orthorhombic Sc3TaN4 (Cmmm, no. 65) / r²SCAN / atomic volume: 11.0 Å3/atom
trigonal Ti9Hg2B16 (P-3m1, no. 164) / r²SCAN / atomic volume: 9.7 Å3/atom
trigonal BiSiBO5 (P31, no. 144), Sr_Bi / r2SCAN, against HSE06's band edges / defect acceptor level above the valence band edge: 1.09 eV / distance of the deepest charge transition level from the closer band edge: 1.09 eV
orthorhombic Ti3Re2AuHg (Cmmm, no. 65) / r²SCAN / net magnetic moment μ: 0.00 Bohr magnetons per atom
monoclinic ordered CuGaGe0.5Si0.5S4 (100) surface (C2, no. 5), slab: large / the study of adsorption in HSE06+D4 (starting from r2SCAN's structures) / ΔE_ads(CO) at the HSE06-D4 level: -0.69 eV
orthorhombic C3S2 (113) surface (Cmce, no. 64) / r2SCAN+rVV10 / surface energy: 0.13 J/m2
hexagonal Ba7SiO4(BO3)3Br (P63mc, no. 186) / HSE / computed E_g^dir: 6.07 eV
orthorhombic Hf2Si3As (Cmcm, no. 63) / r²SCAN / shear elastic modulus: 95 GPa / modulus of elasticity: 231 GPa
cubic CoBe4Al (F-43m, no. 216) / r²SCAN / bulk modulus B: 161 GPa
Ba2AgReO6 (I4/m) / r²SCAN / heat of formation: -2.22 eV/atom
CaZnAsF (R-3m) / r²SCAN / ρ: 4.55 g/cm3 / ΔE vs. competing phases: 49 meV per atom / cohesive energy of the solid: 3.86 eV/atom
MnFeCo (P21/m) / r²SCAN / net magnetic moment μ: 2.70 Bohr magnetons per atom
SnS2 (P-31c) / r2SCAN+rVV10 / atomic volume: 24.4 Å3/atom
triclinic PdGaF7 (P-1, no. 2) / rev-vdW-DF2 / ρ: 4.61 g/cm3 / ΔE vs. competing phases: 60 meV per atom
tetragonal CsRb2Br2Cl (I4/mmm, no. 139) / r2SCAN+rVV10 / ρ: 3.40 g/cm3 / ΔE vs. competing phases: 25 meV per atom / cohesive energy of the solid: 3.20 eV/atom
rhombohedral La5Ni2PtGa2Si3BrF (R3m, no. 160) / r2SCAN+rVV10 / ρ: 6.59 g/cm3 / cohesive energy of the solid: 5.30 eV/atom / DOS at E_F: 0.519 per eV per atom
tetragonal ordered NbPtIn0.75Ga0.25 (001) surface (I-42m, no. 121) / r2SCAN+rVV10 (remark: may be polar) / surface energy: 2.36 J/m2
rhombohedral TlAcTe2 (R-3m, no. 166) / r2SCAN+rVV10 / bulk modulus B: 31 GPa
HfTiB4 (P6/mmm) / r²SCAN / atomic volume: 9.2 Å3/atom
orthorhombic Na2ThOs4Si2P2 (Immm, no. 71) / r²SCAN (remark: with most of the surface rearranged) / elongation of the equilibrium morphology: 1.09 / flatness of the Wulff polyhedron: 1.34 / area fraction of the dominant facet family in the Wulff shape: 80 % / Wulff-shape surface energy Σγ_hkl A_hkl/ΣA_hkl: 0.85 J/m2 / 5 nm particle formation energy: -0.084 eV/atom / equilibrium crystal shape (ECS) sphericity Ψ: 0.88
monoclinic GaClF2 (P21/c, no. 14) / r2SCAN+rVV10 / ρ: 3.50 g/cm3 / ΔE vs. competing phases: 50 meV per atom / cohesive energy of the solid: 3.90 eV/atom
Li2TeO4 (P4122) / DD-r2SCANH with spin-orbit coupling / computed E_gap: 6.18 eV
B8 BeSe (21-30) surface / r²SCAN (remark: perhaps lowered by a distortion) / surface energy: 0.16 J/m2
orthorhombic Ti2SiB2 (Cmmm, no. 65) / r²SCAN / computed E_gap: 0.00 eV